First-principles data

* an O vacancy near the interface of amorphous Al2O3 on bixbyite In2O3(001), 1.9 Å into the amorphous Al2O3 from interface 2, at a site bonded to 3 Al: r2SCAN meta-GGA (remark: one site in one model; shallow levels aren't counted; a lower structure may be missing) most stable charge state from the valence-band maximum to the conduction-band minimum of bixbyite In2O3 2 e